Computed values

rhombohedral HgGa3 [No. 166] | PBEsol | density 8.86 g/cm³ | electronic density of states at the Fermi level N(EF) 0.35 per eV per atom
orthorhombic Ra2Pt2Hg [No. 71] | r2SCAN | density 11.99 g/cm³ | E_hull (compound itself excluded from the hull) 76 meV per atom | cohesive energy 3.57 eV/atom | electronic density of states at the Fermi level N(EF) 0.58 per eV per atom
monoclinic mercury(II) metavanadate [No. 12] | r2SCAN+rVV10 | density 6.11 g/cm³ | E_hull (compound itself excluded from the hull) 6 meV per atom | cohesive energy 5.17 eV/atom
trigonal Ag6GaO2 [No. 164], non-spin-polarized | r2SCAN | density 9.47 g/cm³ | cohesive energy 3.46 eV/atom | electronic density of states at the Fermi level N(EF) 0.171 per eV per atom
hexagonal KNi2In9 [No. 191] | r2SCAN | density 6.88 g/cm³ | E_hull (compound itself excluded from the hull) 11 meV per atom | cohesive energy 2.84 eV/atom | electronic density of states at the Fermi level N(EF) 0.30 per eV per atom
KAuPo [P4/nmm] | r2SCAN+rVV10 | density 7.84 g/cm³ | E_hull (compound itself excluded from the hull) 155 meV per atom | cohesive energy 2.83 eV/atom | electronic density of states at the Fermi level N(EF) 0.06 per eV per atom
orthorhombic LaSeCl [No. 62] | r2SCAN+rVV10 | density 5.59 g/cm³ | cohesive energy 5.36 eV/atom
rhombohedral Li4Y3S5 [No. 166] | r2SCAN+rVV10 | density 3.49 g/cm³ | E_hull (compound itself excluded from the hull) 44 meV per atom | cohesive energy 4.77 eV/atom | electronic density of states at the Fermi level N(EF) 0.27 per eV per atom
monoclinic Li3Be2I7 [No. 12] | r2SCAN+rVV10 | density 4.18 g/cm³ | cohesive energy 2.86 eV/atom
orthorhombic lanthanum sulfide iodide [No. 59] | r2SCAN+D4 | density 4.15 g/cm³ | E_hull (compound itself excluded from the hull) 68 meV per atom; vs measured: LaSI (orthorhombic, Pbca): density 5.18 g/cm³ (X-ray density)
rhombohedral Pb3TiO6 [No. 146] | r2SCAN | density 9.22 g/cm³ | cohesive energy 4.79 eV/atom
LaCuPb [P63mc] | r2SCAN | density 8.91 g/cm³ | E_hull (compound itself excluded from the hull) 24 meV per atom | cohesive energy 4.08 eV/atom | electronic density of states at the Fermi level N(EF) 0.10 per eV per atom